compound  space group  case  functional  theoretical band-gap energy [eV]  experiment
Pb2CdTe3  P-3m1  -  DFT-PBEsol  0.00  -
SnGe2SiO8  Pmmm  +1.5% biaxial strain in the (001) plane, other dimensions held  DFT-PBEsol  0.92  -
WS2  -  2D sheet  HSE06@PBE  2.49  -
AlGa3Sb3As  Amm2, orthorhombic  +2.4% (001) biaxial strain, out-of-plane dimension fixed  DFT-PBEsol  0.00  -
Pd6Ge2Si  P-6  +1% biaxial strain in the (0001) plane  DFT-PBEsol  0.00  -
Os2RbO6  Fd-3m, cubic  (001)-plane biaxial strain: -2.25%  WC  0.00  unstrained Os2RbO6 (Fd-3m): band gap = 0 eV (a metal, no gap)
In2CaSi2  P4mm, tetragonal  -  PBE+D3  0.00  -
SnTiBa2O6  P4mm, tetragonal  -  DFT-PBE  2.69  -
HfSnO3  R-3, rhombohedral  (0001)-plane biaxial strain: -3%  optB88-vdW  2.35  -
anti-CdCl2-type Cs2O  R-3m  +1% biaxial strain in the (0001) plane  DFT-HSE06  1.89  unstrained Cs2O (R-3m): band gap = 2.0 eV (approximate)
Nb3CN2  Pmmm, orthorhombic  -  DFT-PBE  0.00  -
CdZn3S2SeTe  Cm, monoclinic  (001)-plane biaxial strain: +0.5%  HSE06@PBE  1.26  -